Calculated properties

MgCuNiAl (space group F-43m) | DFT (PBEsol) | phonon-limited resistivity at 300 K: 5 μΩ cm
tetragonal ZrIr<sub>2</sub>Pt (space group No. 123) | DFT (PBEsol) | phonon-limited resistivity at 300 K: 8 μΩ cm
tetragonal HfNi<sub>2</sub>Si<sub>2</sub> (space group No. 139), +2% [001] uniaxial strain, lateral dimensions fixed | DFT (PBEsol) | phonon-limited resistivity at 300 K: 13 μΩ cm
tetragonal TaW<sub>2</sub>Nb<sub>2</sub> (space group No. 139) | DFT (PBEsol) | phonon-limited resistivity at 300 K: 8 μΩ cm